Computed values

A C atom (in C8H12Ir; bonded to 2 H and 2 C; one of 4 alike) of the adsorbed product of the step O-H* + Ir(EtCp)(cod) → O-Ir(cod)* + EtCpH (cod = 1,5-cyclooctadiene) on OH-terminated α-cristobalite SiO2(101) bearing 4.9 single Si–OH groups per square nanometer (adsorbed at a surface density of 0.61 × 10¹⁴ per cm²) was studied in r²SCAN+rVV10 (remark: the product may have lower forms), where its length of the C–H bond equals 1.09 Å, its shortest C–C bond equals 1.52 Å, its maximum bond distance r_max(C–C) equals 1.54 Å and its vertical distance above the highest heavy atom of the adsorbate-free surface equals 2.7 Å.
A C atom (in C3H8HfN; bonded to 2 H, N and C) of the adsorbed product of the step O-H* + (O)2Hf(NEtMe)2* → (O)3Hf(NEtMe)* + HNEtMe (earlier: Hf(NEtMe)4 binds at O-H and loses NEtMe as HNEtMe, then the grafted group loses NEtMe as HNEtMe to another O-H) on hydroxyl-covered monoclinic HfO2(-111) with OH densities of 2.3 nm⁻² (terminal) and 2.3 nm⁻² (bridging) (adsorbed at a surface density of 0.76 × 10¹⁴ per cm²) was studied in r²SCAN+rVV10 (remark: the product may have lower forms), where its length of the C–H bond equals 1.10 Å, its length of the C–N bond equals 1.45 Å, its interatomic distance between bonded C atoms equals 1.52 Å and its vertical distance above the highest heavy atom of the adsorbate-free surface equals 3.1 Å.
A C atom (bonded to 3 H and C; one of 2 alike) of intact adsorbed iPrOH on bare W(110) (coverage 0.88 per nm²) was studied in r²SCAN+rVV10, where its length of the C–H bond equals 1.09 Å, its interatomic distance between bonded C atoms equals 1.51 Å and its vertical distance above the highest heavy atom of the adsorbate-free surface equals 4.0 Å.
Within r²SCAN+rVV10, a C atom (bonded to 3 H and C; one of 2 alike) of intact adsorbed iPrOH on bare Ge(100), with buckled dimers (p(2×2)) (coverage 0.78 per nm²) is found to have a length of the C–H bond of 1.09 Å, an interatomic distance between bonded C atoms of 1.51 Å and a vertical distance above the highest heavy atom of the adsorbate-free surface of 1.9 Å.
A C atom (in C3H7Cl2Si; bonded to 3 H and C) of reacted Si(nPr)Cl3 (split into C3H7Cl2Si (on O) and Cl (on Mo)) on Mo(110) slab with a p(2×1) array of O adatoms in threefold-coordinated hollows (½ monolayer) (adsorbed at a surface density of 0.89 × 10¹⁴ per cm²) was studied in r²SCAN+rVV10 (remark: other products may be lower), where its length of the C–H bond equals 1.09 Å, its interatomic distance between bonded C atoms equals 1.52 Å and its vertical distance above the highest heavy atom of the adsorbate-free surface equals 2.7 Å.
A C atom (bonded to 3 H and C; one of 4 alike) of intact adsorbed SiH2(NEt2)2 on clean α-Al2O3(0001) slab (adsorbed at a surface density of 0.73 × 10¹⁴ per cm²) was studied in r²SCAN+rVV10 (remark: partly dissociated, with a bond stretched by over 18%), where its length of the C–H bond equals 1.09 Å, its interatomic distance between bonded C atoms equals 1.52 Å and its vertical distance above the highest heavy atom of the adsorbate-free surface equals 3.0 Å.
A C atom (bonded to 3 H and S; one of 2 alike) of gaseous dimethyl disulfide (Me2S2) (isolated molecule) was studied in r²SCAN+rVV10, where its length of the C–H bond equals 1.09 Å and its length of the C–S bond equals 1.81 Å.
Within r²SCAN+rVV10, a C atom (bonded to H and 2 C; C-C 1.35 to 1.46 Å; one of 2 alike) of gaseous cyclopentadiene (CpH) (isolated molecular species) is found to have a length of the C–H bond of 1.08 Å.
Within r²SCAN+rVV10, a C atom (bonded to H, N and 2 C; one of 2 alike) of gaseous di-sec-butylamine (HNsBu2) (isolated molecular species) is found to have a length of the C–H bond of 1.10 Å, a length of the C–N bond of 1.47 Å and an interatomic distance between bonded C atoms of 1.53 Å.
Within r²SCAN+rVV10, a C atom (in C3H9Si; bonded to 3 H and Si; one of 3 alike) of reacted SiMe3(NHSiMe3) (split into C3H9Si (on Si) and C3H10NSi (on Si)) on bare Si(100), with buckled dimers (p(2×2)) (coverage 0.85 per nm²) (remark: other products may be lower) is found to have a length of the C–H bond of 1.09 Å, a length of the C–Si bond of 1.88 Å and a vertical distance above the highest heavy atom of the adsorbate-free surface of 3.0 Å.
A C atom (bonded to H and 2 C; one of 3 alike) of intact adsorbed benzaldehyde on bare Cu(111) (coverage 1.14 per nm²) was studied in r²SCAN+rVV10, where its length of the C–H bond equals 1.09 Å, its shortest C–C bond equals 1.41 Å, its maximum bond distance r_max(C–C) equals 1.43 Å and its vertical distance above the highest heavy atom of the adsorbate-free surface equals 2.1 Å.
A C atom (in CHO2; bonded to H and 2 O) of reacted HCOOH (split into CHO2 (on Zr) and H (on O)) on ZrO2(-111) (monoclinic, clean surface) (adsorbed at a surface density of 0.75 × 10¹⁴ per cm²) was studied in r²SCAN+rVV10 (remark: other products may be lower), where its length of the C–H bond equals 1.10 Å, its distance from C to its nearest bonded O neighbour equals 1.25 Å, its longest C–O bond equals 1.26 Å and its vertical distance above the highest heavy atom of the adsorbate-free surface equals 1.5 Å.
A C atom (in C5H5Mg; bonded to H, 2 C and Mg; one of 5 alike) of reacted MgCp2 (split into C5H5Mg (on Rh) and C5H5 (on Rh)) on clean Rh(111) (adsorbed at a surface density of 1.01 × 10¹⁴ per cm²) was studied in r²SCAN+rVV10 (remark: other products may be lower), where its length of the C–H bond equals 1.08 Å, its interatomic distance between bonded C atoms equals 1.42 Å, its length of the C–Mg bond equals 2.34 Å and its vertical distance above the highest heavy atom of the adsorbate-free surface equals 4.2 Å.
A C atom (bonded to H and 2 C, and to Si of the surface; one of 2 alike) of intact adsorbed CpH on pristine CoSi2(111) terminated by a complete Si–Co–Si triple layer (adsorbed at a surface density of 0.91 × 10¹⁴ per cm²) was studied in r²SCAN+rVV10, where its length of the C–H bond equals 1.09 Å, its shortest C–C bond equals 1.50 Å, its maximum bond distance r_max(C–C) equals 1.55 Å, its C–Si bond length to the surface equals 1.94 Å and its vertical distance above the highest heavy atom of the adsorbate-free surface equals 1.9 Å.
Within r²SCAN+rVV10, a C atom (bonded to 2 H, C and Al; one of 3 alike) of intact adsorbed AlEt3 on Ir(111), with a quarter layer of O in fcc hollows (2×2) (coverage 0.98 per nm²) (remark: at best metastable, as a reacted form is lower) is found to have a length of the C–H bond of 1.10 Å, an interatomic distance between bonded C atoms of 1.51 Å, a length of the C–Al bond of 2.00 Å and a vertical distance above the highest heavy atom of the adsorbate-free surface of 2.4 Å.
Within r²SCAN+rVV10, a C atom (bonded to 3 H and C; C-C 1.52 Å) of gaseous (2,4-dimethylpentadienyl)(ethylcyclopentadienyl)ruthenium (Ru(EtCp)(dmpd)) (isolated molecule) is found to have a length of the C–H bond of 1.09 Å.
Within RPBE at r²SCAN's lattice, interstitial C next to interstitial H in C (space group Fd-3m) (charge +1, Cs symmetry) is found to have a C–H bond length at the defect of 1.020 Å.
Within r²SCAN+rVV10, a C atom (bonded to 3 H and Pt) of intact adsorbed Pt(MeCp)Me3 on bare RuAl(110) (coverage 1.00 per nm²) (remark: partly dissociated, with a bond stretched by over 18%; at best metastable, as a reacted form is lower) is found to have a length of the C–H bond of 1.09 Å, a length of the C–Pt bond of 2.11 Å and a vertical distance above the highest heavy atom of the adsorbate-free surface of 3.5 Å.
Within r²SCAN+rVV10, a C atom (bonded to 3 H and In; one of 2 alike) of gaseous (3-dimethylaminopropyl)dimethylindium (InMe2(dmp)) (isolated molecular species) is found to have a length of the C–H bond of 1.09 Å and a length of the C–In bond of 2.18 Å.
A C atom (bonded to H, O and 2 C) of intact adsorbed AlMe2(OiPr) on bare Ru(0001) (coverage 0.99 per nm²) was studied in r²SCAN+rVV10 (remark: at best metastable, as a reacted form is lower), where its length of the C–H bond equals 1.12 Å, its length of the C–O bond equals 1.43 Å, its interatomic distance between bonded C atoms equals 1.51 Å and its vertical distance above the highest heavy atom of the adsorbate-free surface equals 2.9 Å.
A C atom (bonded to H and 2 C; C-C 1.35 to 1.50 Å) of gaseous 1-isopropylcyclopentadiene (iPrCpH) (isolated molecular species) was studied in r²SCAN+rVV10, where its length of the C–H bond equals 1.08 Å.
A C atom (bonded to 2 H, N and C) of gaseous butylamine (BuNH2) (isolated molecule) was studied in r²SCAN+rVV10, where its length of the C–H bond equals 1.09 Å, its length of the C–N bond equals 1.46 Å and its interatomic distance between bonded C atoms equals 1.53 Å.
Within r²SCAN+rVV10, a C atom (bonded to 3 H and Al; one of 4 alike) of gaseous isopropoxodimethylaluminium dimer ([AlMe2(OiPr)]2) (isolated molecular species) is found to have a length of the C–H bond of 1.09 Å and a length of the C–Al bond of 1.96 Å.
Within r²SCAN+rVV10, a C atom (bonded to 3 H and C; C-C 1.51 Å) of gaseous 4-methylamino-3-penten-2-one (Hacnac) (isolated molecular species) is found to have a length of the C–H bond of 1.09 Å.
A C atom (in C6H19N2Si, which has no bond to the surface; bonded to 3 H and Si; C-Si 1.84 Å) of reacted SiMe2(NMe2)2 (turned into C6H19N2Si (with H from the slab, with no bond to the surface)) on TiN(111), with a full layer of O in the places of the next N, and H on one O in three (coverage 1.08 per nm²) was studied in r²SCAN+rVV10 (remark: an idealized termination; other products may be lower), where its length of the C–H bond equals 1.09 Å and its vertical distance above the highest heavy atom of the adsorbate-free surface equals 2.8 Å.
A C atom (bonded to H and 2 C) of intact adsorbed acetylacetone (enol) on bare AlN(10-10) (coverage 1.08 per nm²) was studied in r²SCAN+rVV10 (remark: at best metastable, as a reacted form is lower), where its length of the C–H bond equals 1.08 Å, its shortest C–C bond equals 1.35 Å, its maximum bond distance r_max(C–C) equals 1.50 Å and its vertical distance above the highest heavy atom of the adsorbate-free surface equals 2.4 Å.
A C atom (bonded to H and 2 C; C-C 1.39 to 1.40 Å; one of 2 alike) of gaseous trimethoxy(phenyl)silane (SiPh(OMe)3) (isolated molecular species) was studied in r²SCAN+rVV10, where its length of the C–H bond equals 1.08 Å.
A C atom (bonded to H, 2 C and Hf; one of 10 alike) of gaseous bis(cyclopentadienyl)dimethylhafnium (HfCp2Me2) (isolated molecular species) was studied in r²SCAN+rVV10, where its length of the C–H bond equals 1.08 Å, its interatomic distance between bonded C atoms equals 1.41 Å and its length of the C–Hf bond equals 2.52 Å.